Computed values

We ran transition-state theory on optB88-vdW//r2SCAN+rVV10 on tetrakis(dimethylamido)hafnium adsorbed on a full inhibitor layer of aniline (bound by aniline → C6H6N* + ½ H2; 3.9 per nm²) on Cu(100) (clean surface) (1.01 nm² surface unit cell) (remark: not checked against measurements; with estimated vibrations) and found that its Arrhenius activation energy of molecular desorption (250 °C) is 0.92 eV, its log10 of the rate constant of molecular desorption in s⁻¹ (150 °C) is 8.1, its log10 of the rate constant of molecular desorption in s⁻¹ (250 °C) is 10.2 and its log10 of the rate constant of molecular desorption in s⁻¹ (350 °C) is 11.6. We ran transition-state theory on optB88-vdW//r2SCAN+rVV10 on the reaction TiCl4 → TiCl4* (between the inhibitors) at a full inhibitor layer of bis(dimethylamino)dimethylsilane (bound by SiMe2(NMe2)2 → SiC6H17N2* + ½ H2; 1.9 per nm²) on Ru(0001) (clean surface) (1.57 nm² supercell, gas pressure 10 Pa) (remark: not checked against measurements; from a constrained structure, not a true saddle; the adsorbed precursor is ionized, so this holds only at about one per cell; the inhibitors move aside, over an unknown barrier; the top may be a constrained point on the way into the layer; with estimated vibrations) and found that its Arrhenius activation energy of the reaction from the adsorbed state (250 °C) is 0.36 eV and its log10 of the rate constant of the reaction from the adsorbed state in s⁻¹ (250 °C) is 8.6. We ran transition-state theory on optB88-vdW//r2SCAN+rVV10 on bis(ethylbenzene)molybdenum adsorbed on a-SiO<sub>2</sub> (4.1 Si-CH<sub>3</sub>/nm²) (1.45 nm² supercell, gas pressure 10 Pa) (remark: not checked against measurements; one patch of a glass that a learned potential made; the slab may have a lower form) and found that its log10 of the equilibrium fractional coverage by the intact molecule, ignoring reactions (250 °C) is -5.7. When a full inhibitor layer of 2,2,6,6-tetramethyl-3,5-heptanedione (enol) (bound by Hthd → C11H19O2* + ½ H2) on bare (100) face of TiN (inhibitor coverage 1.7 nm⁻² (molecules), 1.78 nm² cell) is calculated with rev-vdW-DF2//r2SCAN+rVV10 (remark: r2SCAN+rVV10 missed its lab check on layers' densities and losses), the mean reaction energy per molecule is -2.23 eV. When the reaction C4H11OSi* → CH3* + C3H8OSi* at a full inhibitor layer of methoxytrimethylsilane (bound by SiMe3(OMe) → SiC4H11O* + ½ H2; 2.6 per nm²) on bare Mo(110) (1.54 nm² cell) is calculated with RPBE//r2SCAN+rVV10 (remark: r2SCAN+rVV10 missed its lab check on layers' densities and losses; a higher saddle may lie on the way; other bonds change too), the activation barrier is 1.27 eV. We ran optB88-vdW//r2SCAN+rVV10 on the reaction [C6H5N]H* + Mo(NMe2)4 → [C6H5N]Mo(NMe2)3* + HNMe2 (Mo(NMe2)4 = tetrakis(dimethylamido)molybdenum) at a full inhibitor layer of aniline (bound by aniline → C6H6N* + ½ H2; 2.7 per nm²) on W(110) (clean surface) (1.48 nm² surface unit cell) (remark: not checked against measurements) and found that its transition-state energy (relative to the separated reactants) is 0.45 eV, its activation barrier (from the adsorbed state) is 1.44 eV, its reaction energy (from the separated reactants to the adsorbed products) is -1.08 eV and its reaction energy (from the separated reactants to the separated products) is -0.55 eV. When MoO2Cl2 adsorbed on a full inhibitor layer of bis(dimethylamino)dimethylsilane (bound by SiMe2(NMe2)2 + H* → SiC4H12N* + C2H7N; 1.7 per nm²), less one molecule per cell, on amorphous HfO2 with 6.7 OH per nm² (1.19 nm² cell) is calculated with transition-state theory on optB88-vdW//r2SCAN+rVV10 (remark: not checked against measurements; one patch of a glass that a learned potential made; with estimated vibrations), the Arrhenius activation energy of molecular desorption (400 °C) is 1.44 eV, the log10 of the rate constant of molecular desorption in s⁻¹ (250 °C) is 4.0, the log10 of the rate constant of molecular desorption in s⁻¹ (400 °C) is 7.1 and the log10 of the rate constant of molecular desorption in s⁻¹ (550 °C) is 9.1. We ran transition-state theory on rev-vdW-DF2//r2SCAN+rVV10 on the reaction Mo(C6H6)(C6H6·H)* + H2 → Mo(C6H6·H)(H2)* + C6H6 (with the co-reactant's H-H bond parted) on β-Si3N4(0001) with 6.0 OH and 6.0 NH per nm², carrying the product of O-H* + Mo(C6H6)2 → O-Mo(C6H6)(C6H6·H)* (1.50 nm² cell, gas at 10 Pa) (remark: not checked against measurements; a lower path may exist; a structure isn't fully relaxed; its electronic state is in doubt; the saddle may be that of another motion; the slab has a lower form) and found that its log10 of the net rate per site in s⁻¹, ignoring competing reactions (150 °C) is -7.3, its log10 of the net rate per site in s⁻¹, ignoring competing reactions (250 °C) is -5.0, its log10 of the net rate per site in s⁻¹, ignoring competing reactions (350 °C) is -3.5 and its log10 of the net rate per site in s⁻¹, ignoring competing reactions (450 °C) is -2.4. We ran optB88-vdW//r2SCAN+rVV10 on the reaction Hf(NMe2)4 → C8H23HfN4* + H* (by C-H scission, on the surface's metal atoms; Hf(NMe2)4 = tetrakis(dimethylamido)hafnium) at a full inhibitor layer of 3-hexyne (bound by hexyne → C6H9* + ½ H2; 3.2 per nm²) on clean c-TaN(100), distorted (1.54 nm² surface unit cell) (remark: not checked against measurements; a product has no bond to the surface, and might desorb; its electronic state is in doubt; the ideal slab's distortion is peculiar to this cell) and found that its reaction energy (from the separated reactants to the adsorbed products) is 0.06 eV. When the reaction C10H23Si* + H2 → C10H24Si + H* at a full inhibitor layer of (dimethylamino)dimethyl(octyl)silane (bound by SiMe2(nOct)(NMe2) + H* → SiC10H23* + C2H7N; 2.7 per nm²) on amorphous Al<sub>2</sub>O<sub>3</sub> surface bearing 7.2 OH groups per nm² (1.11 nm² supercell, gas pressure 10 Pa) is calculated with transition-state theory on optB88-vdW//r2SCAN+rVV10 (remark: r2SCAN+rVV10 missed its lab check on layers' densities and losses; a lower path may exist; crowded by its periodic images; includes a surface proton's move; one patch of a glass that a learned potential made; other bonds change too; the loss may only thin the layer; the slab has a lower form; with estimated vibrations), the log10 of the net rate per site in s⁻¹, ignoring competing reactions (150 °C) is -25.4, the log10 of the net rate per site in s⁻¹, ignoring competing reactions (250 °C) is -20.1, the log10 of the net rate per site in s⁻¹, ignoring competing reactions (350 °C) is -16.5 and the log10 of the net rate per site in s⁻¹, ignoring competing reactions (450 °C) is -13.9.